alpha-cristobalite SiO2 (101) surface carrying 4.9 × 10¹⁴ single silanols/cm², band of the bend of OH bonded to Hf and Si (mixed with the Si-O stretch of OH bonded to Si; one mode per cell) at the reacting site before the step O-Hf(OMe)3* + H2S → O-Hf(OMe)2(SH)* + MeOH (earlier: Hf(OMe)4 monomer binds at O-H and loses OMe as MeOH), 1.6 nm² supercell by r2SCAN+rVV10 (remark: not checked against measurements) → infrared band strength per cell for out-of-plane polarisation 86 km/mol
amorphous InGaZnO4 with 6.9 OH/nm², band of the antisymmetric Si-C stretch of CH3 bonded to Si (mixed with the rock of CH3 bonded to Si; skeletal bend at Si bonded to two C and two O; one mode per cell) at the reacting site after the step O-H* + O-SiMe2(NMe2)* → (O)2SiMe2* + HNMe2 (earlier: SiMe2(NMe2)2 binds at O-H and loses NMe2 as HNMe2), 1.2 nm² supercell by PBEsol (remark: not checked against measurements; one small patch, and a learned potential made the glass; the product may have lower forms; rough, from few k-points) → sum of the two in-plane components of the infrared intensity per cell 130 km/mol
bare (010) facet of β-phase Ga2O3, band of the rock of CH3 bonded to N (the 3rd highest in wavenumber of 3 such; 2 modes per cell) at the reacting site after the step SiMe3(NMe2) → SiMe3* + NMe2*, 1.4 nm² supercell by r2SCAN+rVV10 (remark: not checked against measurements; the product may have lower forms) → infrared band strength per cell for out-of-plane polarisation 0.1 km/mol
H–Si(100)(2×1) with one Si–H bond per dimer atom, band of the skeletal bend at CH bonded to two C (mixed with the C-C stretch of CH bonded to two C; 2 modes per cell) at the reacting site after the step Si-H* + SiPh(OMe)3 → Si-SiPh(OMe)2* + MeOH, 1.2 nm² supercell by rev-vdW-DF2 (remark: not checked against measurements; the product may have lower forms) → infrared band strength per cell for out-of-plane polarisation 0.1 km/mol
clean W(110) surface, band of the umbrella of CH3 bonded to Si (one mode per cell) at the reacting site after the step SiMe3(NMe2) → SiMe3* + NMe2*, 1.1 nm² supercell by rev-vdW-DF2 (remark: not checked against measurements; the product may have lower forms) → infrared band strength per cell for out-of-plane polarisation 0.8 km/mol
adsorbate-free Ge(001)-(2x1), band of the symmetric Ge-H stretch of GeH3 bonded to Ge (one mode per cell) at the reacting site after the step GeH4(g) → GeH3* + H* (at the two atoms of one dimer (bare Ge and bare Ge)), 2.6 nm² supercell by PBEsol (remark: not checked against measurements; the product may have lower forms) → infrared band strength per cell for out-of-plane polarisation 31 km/mol
β-Si3N4(0001) with 6.0 NH2 and 6.0 NH per nm², band of the twist of NH2 bonded to Hf and Si (mixed with the rock of NH2 bonded to Hf and Si; the 3rd highest in wavenumber of 3 such; one mode per cell) at the reacting site after the step N-H* + HfBr4 → N-HfBr3* + HBr, 1.5 nm² cell by PBEsol (remark: not checked against measurements; the product may have lower forms; less sure, as it couples to atoms that were held) → infrared band strength per cell for out-of-plane polarisation 14 km/mol
Ru(0001), with a quarter layer of O in hcp hollows (2×2), band of the symmetric Ru-C stretch of CH bonded to two C and Ru (one mode per cell) at the reacting site after the step RuCp2 → Ru(C5H5)* + C5H5*, 1.0 nm² cell by r2SCAN+rVV10 (remark: not checked against measurements; the product may have lower forms) → infrared band strength per cell for out-of-plane polarisation 2.6 km/mol
hydroxylated monoclinic HfO2(001), with 7.6 bridging OH per nm², band of the bend of OH bonded to two Hf (the 2nd highest in wavenumber of 5 such; one mode per cell) at the reacting site after the step O-H* + (O)2HfCl2* → (O)3HfCl* + HCl (earlier: HfCl4 binds at O-H and loses Cl as HCl, then the grafted group loses Cl as HCl to another O-H; one surface proton had also moved), 1.1 nm² cell by PBEsol (remark: not checked against measurements; the product may have lower forms) → infrared band strength per cell for out-of-plane polarisation 0.2 km/mol
clean Cu(111) surface, band of the bend of CH bonded to two C (mixed with the skeletal bend at C bonded to two C and N; the 8th highest in wavenumber of 8 such; one mode per cell) at the reacting site after the step aniline → NHPh* + H* (aniline dissociates at a bond to H), 0.9 nm² supercell by r2SCAN+rVV10 (remark: not checked against measurements; the product may have lower forms) → infrared band strength per cell for out-of-plane polarisation 37 km/mol
clean Ir(111) surface, band of the Hf-Cl stretch of Cl bonded to Hf (2 modes per cell) at the reacting site after the step HfCl4 → HfCl3* + Cl*, 1.0 nm² supercell by r2SCAN+rVV10 (remark: not checked against measurements; the product may have lower forms) → infrared band strength per cell for out-of-plane polarisation 23 km/mol
Si0.5Ge0.5(001)(2×1) with chemisorbed H on all spectator sites, band of the rock of GeH3 bonded to Si (mixed with the motion of the slab's own bonds; 4 modes per cell) at the reacting site after the step Ge2H6(g) → GeH3* + GeH3* (at the two atoms of one dimer (bare Si and bare Si)), 2.5 nm² supercell by PBEsol (remark: not checked against measurements; the product may have lower forms) → infrared band strength per cell for out-of-plane polarisation 0.7 km/mol
AlN(10-10) with all Al on-top sites singly occupied by OH and all N on-top sites by H, band of the Al-O stretch of OH bonded to Al (mixed with the bend of OH bonded to Al; 3 modes per cell) at the reacting site before the step O-H* + SiMe3(NMe2) → O-SiMe3* + HNMe2, 0.9 nm² supercell by PBEsol (remark: not checked against measurements; rough, from few k-points) → sum of the two in-plane components of the infrared intensity per cell 180 km/mol
clean Rh(111) surface, band of the rock of CH3 bonded to three Rh (2 modes per cell) at the reacting site after the step InMe3 → InMe2* + Me*, 1.0 nm² supercell by rev-vdW-DF2 (remark: not checked against measurements; the product may have lower forms) → infrared band strength per cell for out-of-plane polarisation 0.0 km/mol
bare Mo(110), band of the C-H stretch of CH3 bonded to Mo and Si (the 2nd highest in wavenumber of 3 such; one mode per cell) at the reacting site before the step F* + SiMe3* → SiMe3F (earlier: SiMe3F dissociates at its bond to F), 1.1 nm² cell by rev-vdW-DF2 (remark: not checked against measurements) → infrared band strength per cell for out-of-plane polarisation 0.9 km/mol
hydroxylated α-Al2O3(0001), with 15.3 bridging OH per nm², band of the symmetric Mo-Cl stretch of Cl bonded to Mo (mixed with the motion of the slab's own bonds; skeletal bend at Mo bonded to three Cl and two O; one mode per cell) at the reacting site after the step O-MoCl4* + H2O → O-MoCl3(OH)* + HCl (earlier: MoCl5 binds at O-H and loses Cl as HCl), 1.4 nm² cell by PBEsol (remark: not checked against measurements; the product may have lower forms; less sure, as it couples to atoms that were held) → infrared band strength per cell for out-of-plane polarisation 5.9 km/mol
bare GaN(10-10), band of the Mo-O stretch of O bonded to Ga and Mo (one mode per cell) at the reacting site after the step MoO2Cl2 → MoO2Cl* + Cl*, 1.0 nm² cell by PBEsol (remark: not checked against measurements; the product may have lower forms; rough, from few k-points) → sum of the two in-plane components of the infrared intensity per cell 410 km/mol
bare SnO2(110) in the rutile structure, band of the Sn-Cl stretch of Cl bonded to Sn (one mode per cell) at the reacting site after the step MoO2Cl2 → MoO2Cl* + Cl*, 1.3 nm² supercell by r2SCAN+rVV10 (remark: not checked against measurements; the product may have lower forms; less sure, as it couples to atoms that were held) → infrared band strength per cell for out-of-plane polarisation 19 km/mol
diamond(111), with one H on each top C atom, band of the bend of CH bonded to three C (mixed with the motion of the slab's own bonds; 8 modes per cell) at the reacting site after the step C-H* + Hf(NMe2)4 → C-Hf(NMe2)3* + HNMe2, 0.9 nm² cell by PBEsol (remark: not checked against measurements; the product may have lower forms; rough, from few k-points) → sum of the two in-plane components of the infrared intensity per cell 7.7 km/mol